the Ru adatom on Al-terminated Os2Al3-type Ru2Al3(001), ideal cut, lowest-energy termination | DFT-r2SCAN (remark: not checked against measurements; uses lower magnetic states in which it wasn't relaxed) | effective formation energy (against the bulk, stoichiometric crystal at 300 °C): 2.32 eV
the Ni vacancy on Al-terminated D513 Ni2Al3(10-10), ideal cut, lowest-energy termination | DFT-PBEsol (remark: not checked against measurements; its lowest form is Al vacancy plus Al on Ni's site) | effective formation energy (against the bulk, stoichiometric crystal at 300 °C): 0.21 eV
aluminum vacancy on the aluminum-terminated (100) face of ScAl in the CsCl structure, without reconstruction, thermodynamically most stable termination | DFT-r2SCAN (remark: not checked against measurements; uses lower magnetic states in which it wasn't relaxed) | effective formation energy (against the bulk, stoichiometric crystal at 300 °C): 0.47 eV
the Sc adatom on Sc/Si-terminated CrB-type ScSi(010), ideal cut, lowest-energy termination | RPBE (remark: not checked against measurements; uses lower magnetic states in which it wasn't relaxed) | effective formation energy (against the bulk, stoichiometric crystal at 300 °C): 2.61 eV
RhAl [Pm-3m], Al on Rh's site paired with one Rh vacancy | DFT-PBEsol (remark: the same calculation in r2SCAN missed its lab check on diffusion in compounds) | effective formation energy (stoichiometric crystal at 300 °C): 3.86 eV
Nb_ads on Si-terminated C40-NbSi<sub>2</sub>(10-11), ideal, unreconstructed surface | RPBE (remark: not checked against measurements; its lowest form is Nb on Si's site plus Si adatom; may depend on the cell's size; uses lower magnetic states in which it wasn't relaxed; another, rearranged cut of this plane is lower; this ideal face wouldn't be stable in equilibrium) | effective formation energy (against the bulk, stoichiometric crystal at 300 °C): 0.68 eV
Ti adatom on (001)-oriented D022 Al<sub>3</sub>Ti with an outermost layer of Al, without reconstruction, thermodynamically most stable termination | DFT-r2SCAN (remark: not checked against measurements; its lowest form is Ti on Al's site plus Al adatom; uses lower magnetic states in which it wasn't relaxed) | effective formation energy (against the bulk, stoichiometric crystal at 300 °C): 1.77 eV
the Si adatom on Si-terminated fluorite CoSi2(311), ideal cut, lowest-energy termination | RPBE (remark: not checked against measurements; this ideal face wouldn't be stable in equilibrium) | effective formation energy (against the bulk, stoichiometric crystal at 300 °C): -0.49 eV
YAl<sub>2</sub> [Fd-3m, #227], Y<sub>i</sub> center | DFT-r2SCAN (remark: not checked against measurements; its lowest form is Y on Al's site plus Al interstitial) | effective formation energy (stoichiometric crystal at 300 °C): 5.09 eV | binding energy (positive if they attract) (Y on Al's site and Al interstitial): 0.88 eV